Computed values

According to PET-OMat-S+D3(BJ) (machine-learned potential), a free-standing 2D crystal of CaH4ZnO4 (ε_biax = +1% in plane) has a ΔE vs. the undeformed cell of 0.852 meV/atom and an average in-plane stress σ2D (+ tensile, − compressive) of 0.676 N/m. At the PBE+SOC level, Cu shows a bulk modulus K of 146 GPa. When it is measured, the bulk modulus is 137 GPa (300 K). According to PBE+D3(BJ), orthorhombic WMo3S6Se2 [No. 25] (+2.4% [100]/[001] shear strain) has a theoretical band-gap energy of 0.78 eV. At the DFT (PBE) level, YNiGe3 [Cmmm] shows an atomic volume of 18.2 Å³ per atom. At the DFT (PBEsol) level, BaCaTi2O6 [P4/mmm] (+1% uniaxial strain along [110]) shows a CBM effective mass of 0.56 m_0. According to MACE-MPA-0 (machine-learned potential), CsBa2 [P63/mmc] has a formation enthalpy of 0.18 eV atom⁻¹. At the vdW-DF-cx level, HfTiN2 [P4/mmm] (remark: without LO-TO splitting) shows a highest Γ-point phonon frequency of 586 cm^-1. At the PET-OMat-S (machine-learned potential) level, orthorhombic ErV2CoH6 [No. 38] (remark: not the ground state) shows a lowest optical-branch frequency at the BZ center (negative for an imaginary mode) of -545.6 cm^-1. According to SCAN, hexagonal Li2CdGe [No. 187] has an atomic volume of 18.4 Å³ per atom. According to MACE-MPA-0 (machine-learned potential), rhombohedral GeSb2Te4 [No. 160] (remark: doubtful: it includes the strain energy of another functional's geometry) has a formation enthalpy of -0.14 eV atom⁻¹. Experiment gives GeSb2Te4 (phase not stated) a formation enthalpy of -92 kJ/mol. At the DFT (PBEsol) level, trigonal MgCdZnO3 [No. 156] shows a bulk modulus K of 117 GPa. According to DFT (PBEsol), tetragonal Fe3Co2Pt [No. 123] has an electronic density of states near the Fermi level (within about 0.2 eV) of 0.717 states/eV per atom, a spin polarization near the Fermi level of -52.07 % and a maximum spin magnetic moment on a single atom of 2.755 μB. According to PW91, tetragonal CoPt2Si6 [No. 139] (keeping the CoNi2Si6 lattice) has an electronic density of states near the Fermi level (within about 0.2 eV) of 0.128 states/eV per atom. According to PET-OMat-S (machine-learned potential), orthorhombic Ag5In3Sb4 [No. 25] has an atomic volume of 24.6 Å³ per atom. At the PW91 level, tetragonal TiNbO4 [No. 115] shows an electronic density of states near the Fermi level (within about 0.2 eV) of 0.689 states/eV per atom, a spin polarization near the Fermi level of 86.68 % and a maximum spin magnetic moment on a single atom of 0.469 μB. At the DFT (PBE) level, monoclinic SnGeSiN4 [No. 6] (under biaxial strain of +4.5% in the (100) plane) shows a CBM effective mass of 0.22 m_0. According to DFT (PBE), rhombohedral AlIn2GaO6 [No. 146] (under biaxial strain of -4.5% in the (0001) plane) has a theoretical band-gap energy of 2.17 eV. According to DFT (PBEsol), Be2Cd3S4Te [I-4m2] has an atomic volume of 21.6 Å³ per atom. According to DFT (PBE), tetragonal ZrO2 [No. 137] (under biaxial strain of -2.4% in the (110) plane) (remark: doubtful) has a hole effective mass mh* harmonically averaged over directions of 1.422 m_0. According to DFT (PBEsol), cubic Eu3FeO [No. 221] (under biaxial strain of -3% in the (110) plane) has a net spin moment of 4.71 μ_B/atom. According to DFT (PBE), cubic InN (under biaxial strain of -4.5% in the (001) plane) has a lowest optical-branch frequency at the BZ center (negative for an imaginary mode) of 437.9 cm^-1. At the DFT (PBE) level, Na6AsPO8 [P23] (at 2.5 GPa) shows an atomic volume of 13.5 Å³ per atom. According to revTPSS, tetragonal RuPd [No. 123] (remark: doubtful: it includes the strain energy of another functional's geometry) has a formation enthalpy of 0.27 eV atom⁻¹. At the GW (G0W0@PBEsol) level, AlInAsSb [Pmm2] shows a theoretical band-gap energy of 0.71 eV. According to PBE+D3(BJ), monoclinic HgPBr [No. 8] (under biaxial strain of -0.75% in the (001) plane) has a distance from Hg to its farthest first-shell neighbor of 2.534 angstrom and a strain perpendicular to the (001) plane of 0.278 %. At the DFT (PBE) level, trigonal CdZn3S2Se2 [No. 156] (under biaxial strain of -2.4% in the (0001) plane) shows a cell parameter a of 3.921 angstrom, a lattice constant c of 13.53 angstrom, a density ρ of 4.892 g/cm³, a nearest-neighbor distance averaged over all atoms of 2.422 angstrom, a minimum first-shell distance around Cd of 2.541 angstrom and a distance from Cd to its farthest first-shell neighbor of 2.594 angstrom. According to PET-OMat-S (machine-learned potential), ZrWCB [R3m] (+0.75% shear strain between [0001] and [1-100]) has a ΔE vs. the undeformed cell of 0.441 meV/atom and a τ_shear of 1.592 GPa. At the DFT (PBE) level, tetragonal Sr2TiSnO6 [No. 123] shows a formation enthalpy of -2.72 eV atom⁻¹. According to PBE+D3(BJ), L12 NbRu3 [Pm-3m] (-2.4% biaxial strain in the (001) plane, other dimensions held) has an electronic density of states near the Fermi level (within about 0.2 eV) of 1.028 states/eV per atom, a Fermi velocity averaged over the Fermi surface of 5.182 10⁵ m/s, a ΔE vs. the undeformed cell of 34.95 meV/atom and an average in-plane normal stress (+ tensile, − compressive) of -17.34 GPa. At the AM05 level, orthorhombic SiMoN2F4 [No. 38] (remark: doubtful) shows a CBM effective mass of 2.20 m_0. According to DFT (PBEsol), AuCu4Al5 [Cm] has a formation enthalpy of -0.25 eV atom⁻¹. According to SCAN, a free-standing 2D crystal of BiSbSeTe2 (ε_biax = +2% in plane) has a theoretical band-gap energy of 0.61 eV.